Simulation summary

Within PBEsol at r²SCAN's lattice, a pair made of a chlorine-on-oxygen substitution and interstitial hydrogen in copper oxide (Cu$_2$O) (No. 224) (charge 0, C1 symmetry, local vibrational mode: the 2nd highest of 3) (remark: the structure may be metastable in r2SCAN; may depend on the cell's size and k-points) is found to have a harmonic wavenumber of 1309 cm-1.
A Zn atom (bonded to 4 O; 3.82 Å from the defect) at interstitial H (charge -1; as a hydroxyl; nearest metals Ga at 2.4 Å, Zn at 2.5 Å, Zn at 2.5 Å, Zn at 2.7 Å and Zn at 2.7 Å) in amorphous Ga-Zn oxide (Ga:Zn = 1:2) was studied in r2SCAN (remark: not checked against measurements; a learned potential made the glass; metals trap two of the electrons, and in HSE06 such forms are almost never as stable as charge +1; includes a lasting rearrangement of the glass; without the cell's charged background, about 0.2 eV higher per unit of positive charge; with the core hole its sign may differ), where its initial-state chemical shift of the Zn 1s binding energy from its mean in the defect-free film equals 0.24 eV and its initial-state contribution to the Zn 1s binding energy shift, referenced to the same atom with no defect present equals 0.34 eV.
Within B3LYP-D4/C-PCM, the third transition state in the aqueous cleavage of the Si-O bond of Si(OH)3-OPO(OH)2 (a cluster model of phosphosilicate glass) by H2F3⁻ (3 further explicit waters, etchant at 1 mol/L, associative path; at this point: Si-O breaks and H transfer) is found to have a Si-O bond distance (bond to the leaving group) of 2.714 Å and an imaginary frequency (absolute value) of 45 cm-1.
A beryllium vacancy in wurtzite BeO (No. 186) (net spin 1 μB at charge -1 and 0 μB at charge -2) was studied in DD-r²SCAN (remark: such values missed their lab check), where its structural relaxation energy of the q = -1 state from the atomic positions of the q = -2 state equals 1.39 eV, its Huang–Rhys factor for lattice relaxation after the charge-state change -2 → -1, evaluated in charge state -1 equals 13, its effective mode energy in charge state -1, one-dimensional -1/-2 configuration coordinate equals 98 meV, its structural relaxation energy of the q = -2 state from the atomic positions of the q = -1 state equals 1.55 eV, its Huang–Rhys factor for lattice relaxation after the charge-state change -1 → -2, evaluated in charge state -2 equals 13 and its effective mode energy in charge state -2, one-dimensional -1/-2 configuration coordinate equals 112 meV.
the reaction AlH(CH3)2* → Al(CH3)2* + H* on Al-terminated θ-CuAl2(001) precovered with 1.1 iPr-amd per nm² (1.83 nm² cell, iPr-amd: N,N'-diisopropylacetamidinate) was studied in harmonic transition-state theory on rev-vdW-DF2 (remark: this method missed its lab check on clean surfaces' barriers), where its log10 of the forward rate constant in s⁻¹ at 200 °C equals 8.4, its log10 of the forward rate constant in s⁻¹ at 300 °C equals 9.2, its log10 of the forward rate constant in s⁻¹ at 400 °C equals 9.8, its log10(k$_{rev}$/s⁻¹) at 300 °C, per site at unit coverages equals 12.0 and its log10(s$_r$) at 300 °C, with s$_r$ the reactive sticking coefficient without blocking by the layer equals 0.0.
the reaction SiH3Cl* → SiH2Cl* + H* on Si-terminated MnP-type RhSi(011) (axes b < a < c) precovered with 4.4 CH2CHCH2 per nm² (1.58 nm² cell) was studied in RPBE//rev-vdW-DF2 (remark: an adsorbed state may be short-lived; the layer rearranges into a higher form than its reference, and a lower one may exist; DFT didn't follow the whole path; the reactant is unbound in this method, so this means little), where its reaction barrier measured from the adsorbed reactant equals 1.41 eV.
Ir thermal ALD on Ir(100) with Ir(CH$_2$CHCH$_2$)(CO)$_3$ as the precursor and O$_3$ as the co-reactant (doses: 10 Pa for 2 s then 100 Pa for 10 s, with 5 s purges) was studied in a mean-field microkinetic model on r²SCAN+rVV10//rev-vdW-DF2 (worse than guessing on published processes) (remark: this model missed its lab check; the precursor already loosens a ligand as it lands; the model has no sink for the precursor's carbon, so any that stays limits growth; unlimited, CVD-like growth from an endless supply of gas, with solid C favoured), where its net Ir growth per cycle at 400 °C equals 45 atoms/nm².
Within optB88-vdW//rev-vdW-DF2, the reaction MoO2(acac)2* → MoO(acac)2* + O* on Mo(321) precovered with 5.4 CH3 per nm² (1.67 nm² cell, acac: acetylacetonate) (remark: the same calculation in rev-vdW-DF2 missed its lab check on clean surfaces' barriers; the barrier may be far too high, as the path may not begin at the reactant's lowest pose; the layer rearranges into a higher form than its reference, and a lower one may exist; the search may have missed a lower arrangement of the layer; the clean surface was searched harder than the layer; it binds differently on the clean surface) is found to have a ΔΔE_TS (covered − clean, each vs. gas phase) of 2.99 eV.
the reaction Si2Cl6* → 2 SiCl3* on Si-terminated PtSi(011) (axes b < a < c) precovered with 5.7 Cl per nm² (1.58 nm² cell) was studied in harmonic transition-state theory on r²SCAN+rVV10//rev-vdW-DF2 (remark: the same calculation in rev-vdW-DF2 missed its lab check on clean surfaces' barriers; the layer rearranges into a higher form than its reference, and a lower one may exist; a lower path, on which other bonds change too, may exist; may be too fast, as any rise to the separated fragments isn't counted), where its log10(s$_r$) at 300 °C, with s$_r$ the reactive sticking coefficient without blocking by the layer equals -37.4.
Within HSE06 ΔSCF on r²SCAN+rVV10 geometries, a surface Hf atom (bonded to 6 O, and to O of the adsorbate; 1.5 Å below the adsorbate-free surface's top heavy atom) beside the adsorbed product of the step O-MoCl4* + H2O → O-MoCl3(OH)* + HCl (earlier: MoCl5 binds at O-H and loses Cl as HCl) on hydroxylated monoclinic HfO2(-111), with 2.3 terminal OH and 2.3 bridging OH per nm² (coverage 0.76 per nm²) (remark: its lab check passed, but had no case like this; the product may have lower forms; less sure for a transition metal in a compound) is found to have an E$_B$(Hf 4f7/2) − E$_B$(substrate Hf 4f7/2) of 0.33 eV.
Within r²SCAN+rVV10, Pca2₁ HfO$_2$ with 6.25% Nd on cation sites, compensated by vacancies on 1.56% of O sites ((001) film at 0% biaxial strain, one quasi-random Hf30Nd2O63 cell, lowest unconstrained path found for polarization reversal in 32 formula units) (remark: 4f levels left out) is found to have a volume per cation at the transition state of 34.07 Å^3 and a computed E$_g$ (at the transition state) of 3.98 eV.
Within r2SCAN, an O atom (bonded to 3 Zn; to 4 Zn without the defect; 3.88 Å from the defect) at an O vacancy (charge +2; the missing O was bonded to 4 Zn; nearest metals Zn at 1.7 Å, Zn at 2.4 Å, Zn at 2.7 Å, Zn at 2.9 Å and In at 3.1 Å) in indium zinc oxide (amorphous, 1 In per 5 Zn) (remark: such values missed their lab check; a learned potential made the glass; includes a lasting rearrangement of the glass) is found to have a nuclear quadrupole coupling constant C_Q of ¹⁷O of 3.47 MHz and a quadrupole asymmetry parameter η of 0.86.
Within DD-r²SCAN, a platinum-on-indium substitution in cubic InP (No. 216) (net spin 2 μB at charge +1 and 3 μB at charge 0) (remark: the spin is unsure; such values missed their lab check) is found to have a photon energy of vertical emission on electron capture at charge +1, if radiative of 1.01 eV, a vertical optical ionization energy, electron to the conduction band, initial charge state 0 of 1.26 eV, an E$_{em}$ for hole capture at q = 0 (vertical, if radiative) of 0.22 eV and a Franck-Condon photoionization energy for hole release from charge +1 of 0.47 eV.
Within PW6B95-D3(BJ)//ωB97X-D3(BJ), the entrance-channel complex of the gas-phase CuCl + HBr → CuBr + HCl protolysis (singlet) (remark: not checked against measurements) is found to have a ΔH_298 with respect to the isolated reactants of -81.9 kJ mol⁻¹.
Within LAK on r²SCAN geometries, an O atom (bonded to 1 In, 2 Ga and 1 Zn; 3.94 Å from the defect) at an O vacancy holding one H (charge -1; as H on metal; the missing O was bonded to 1 In, 2 Ga and 1 Zn; nearest metals Zn at 2.1 Å, In at 2.2 Å, Ga at 2.2 Å, Ga at 2.8 Å and Zn at 3.1 Å) in non-crystalline In–Ga–Zn oxide with [In]:[Ga]:[Zn] = 1:4:1 (remark: such values missed their lab check; a learned potential made the glass; it may ionize in a larger cell; metals trap two of the electrons, and in HSE06 such forms are almost never as stable as charge +1; the sign means little, as η is near 1) is found to have a nuclear quadrupole coupling constant C_Q of ¹⁷O of 1.30 MHz.
The band of the symmetric C-H stretch of CH3 bonded to Si (3 modes per cell) at the reacting site after the step N-H* + SiMe3(NMe2) → N-SiMe3* + HNMe2 on (10$\bar{1}$0) surface of β-Si$_3$N$_4$ bearing 4.5 NH$_2$ and 4.5 NH per square nanometer (1.3 nm² cell) was studied in PBEsol (remark: such values missed their lab check in r2SCAN+rVV10; the product may have lower forms), where its mean harmonic wavenumber weighted by IR intensity equals 2944 cm-1.
A gallium-on-tin substitution in tetragonal rutile SnO$_2$ (charge +1, no free-carrier scattering, averaged over directions) was studied in PBEsol (partly with r²SCAN force constants) + T-matrix and Boltzmann transport (remark: the same calculation in r2SCAN missed its lab check on dopants that give free carriers; the defect's scattering is probably a little low), where its phonon thermal conductivity at 300 K and a defect density of 1 × 10¹⁷ cm⁻³ equals 38.3 W/(m K), its lattice thermal conductivity (LTC) with 1 × 10^18 defects/cm^3 at T = 300 K equals 38.1 W/(m K), its κ$_L$ at 300 K with 1 × 10¹⁹ defects/cm³ equals 36.1 W/(m K), its κ$_{ph}$ (T = 300 K, N$_{def}$ = 1 × 10²⁰ cm⁻³) equals 25.9 W/(m K) and its phononic thermal conductivity at 300 K with 1 × 10²¹ defects per cubic centimetre equals 11.2 W/(m K).
The etch step (*Si)3SiBr + MeOH(g) → (*Si)3Si(OCH3) + HBr(g) (MeOH replacing Br) on Br-terminated Si(111) (one Br per surface Si atom) (1.15 nm² cell) was studied in transition-state theory on HSE06-D3(BJ)//r²SCAN+rVV10 with a ωB97M-V cluster correction (remark: r2SCAN+rVV10 missed its lab check on barriers), where its log10 of the rate of passage through the TS in s⁻¹ per free site from the gas-phase reactant at 1 Torr and 25 °C equals -40.3, its log10 of the rate of passage through the TS in s⁻¹ per free site from the gas-phase reactant at 1 Torr and 250 °C equals -23.1, its log10 of the rate of passage through the TS in s⁻¹ per free site from the gas-phase reactant at 1 Torr and 600 °C equals -13.9, its common logarithm of the rate coefficient in s⁻¹ for crossing the barrier from the adsorbed state at 25 °C equals -33.8 and its common logarithm of the rate coefficient in s⁻¹ for crossing the barrier from the adsorbed state at 250 °C equals -15.4.
An ordered monolayer of the amine C18H39N (R-NH2 → RNH2*, R = octadecyl) on clean RuO$_2$(110) surface was studied in rev-vdW-DF2 (remark: not checked against measurements; r2SCAN+rVV10's magnetism here may be an artefact; a small difference, which magnifies errors; at one density or more, without spin, though the layer may be magnetic), where its ΔE per added molecule (2.55 → 3.40 molecules/nm², ΔE < 0 favorable) equals -2.8 eV and its ΔE per added molecule (3.40 → 5.10 molecules/nm², ΔE < 0 favorable) equals -1.6 eV.
An O atom (bonded to 1 In and 3 Zn at 1.93 to 2.11 Å) (the higher in coupling of 2 such) in indium zinc oxide (amorphous, 1 In per 1 Zn) (defect-free, quenched sample 5) was studied in r²SCAN with semicore states (remark: such values missed their lab check; a learned potential made the glass), where its nuclear quadrupole coupling constant C_Q of ¹⁷O equals -1.48 MHz.
Within r²SCAN+rVV10 with PBEsol's Born charges and ε∞, anatase TiO$_2$ co-doped with 1 Al and 1 V on Ti sites per 16 formula units (lowest arrangement found, stress-free, space group Pm, the ideal anatase cell's axes a ≤ b, single domain at 0 K and fixed strain) (remark: this method missed its lab check; the cell is polar, so this may be a frozen ferroelectric's response) is found to have a secant permittivity along a between ±1 MV/cm of 67.8, a change in a-axis polarization from 0 to 1 MV/cm of 5.91 μC/cm² and an energy stored per unit volume at 1 MV/cm in the a direction of 2.66 J/cm³.
The etch step (*O)2Si(CH3)2 + HF(g) + NH3(g) → (*O)SiF(CH3)2 + *OH + NH3(g) (HF breaking the Si-O back bond, with NH3 as the proton's relay) on a-SiO$_2$ (4.1 Si-CH$_3$/nm²) (at the Si that starts bonded to O at 1.64, O at 1.65, C at 1.84 and C at 1.85 Å, whose 1.64 Å bond breaks, 1.45 nm² cell) was studied in RPBE//r²SCAN+rVV10 (remark: not checked against measurements; one patch of a glass that a learned potential made; one site of one small amorphous model), where its co-adsorption energy of the two reactant molecules (negative if bound) equals -0.51 eV and its energy of reaction for the most favourable site examined, with reactants and products at infinite separation equals -1.57 eV.
interstitial H near the SiO$_2$/GaN(1$\bar{1}$00) interface (0.1 Å into the amorphous SiO2 from interface 1, bonded to 1 O at charge +1, bonded to 1 Si at charge -1) was studied in HSE06 (remark: one site in one model; the H stays a proton, with its electrons on the stack's own atoms), where its total spin magnetization in charge state 0 equals 1 Bohr magnetons, its shortest bond length of the H atom, to N, charge state 0 equals 1.043 Å, its IAO charge of the H atom, charge state 0 equals 0.24 e and its peak single-atom spin from Hirshfeld population analysis, on Si, in the 0 charge state equals 0.51 Bohr magnetons.
interstitial hydrogen in amorphous indium tin oxide (In:Sn = 9:1) (mean over samples) was studied in r2SCAN (remark: a learned potential made the glass; the activation energy is too high, to judge by measurements on In-Ga-Zn oxides), where its migration energy for long-range transport measured from the global-minimum site, charge state +1 equals 1.25 eV.